Simulation summary

compound; symmetry; system; theory; remark; result
Ag4Al5; I4/mmm; (100) surface, 8.6 Å film; LDA; doubtful; density of states within about 0.2 eV of the Fermi level 0.324 states/eV per atom
HfZrNb2Sn2; I4mm; -; r²SCAN+SOC; doubtful: it includes the strain energy of another functional's geometry; formation energy -0.41 eV per atom
Ca4AsBiO; I4mm; F replacing O, 1 out of 5; r2SCAN; -; substitution energy 1.07 eV
Cu4AgPd2In3Sn2; Cm; -; r2SCAN; -; "lattice constant a 7.553 Å; lattice constant b 4.385 Å; lattice constant c 14.09 Å; density 8.362 g/cm³; mean distance to the nearest neighbour 2.565 Å; mean distance from Ag to its 10 nearest neighbours 2.874 Å"
Ta4Pt; I4/m; -; r2SCAN; -; volume 17.4 Å³ per atom
LaIrAl6; P4/mmm; Zr replacing La, 1 out of 4; r2SCAN; -; "lattice constant a 4.221 Å; lattice constant c 8.529 Å; mean distance from the doped site to its 16 nearest neighbours 3.358 Å; change in volume per atom -2.017 %"
Mg2Cd3SeTe4; R3m; (11-20) surface, 4.5 Å film; PBEsol; -; ionization potential 5.67 eV
Li2VGeO5; P4/nmm; Mg replacing Li, 12.5% Mg substitution; PBEsol; -; "net spin moment of the cell 5 μB; largest spin moment on one atom 0.931 μB"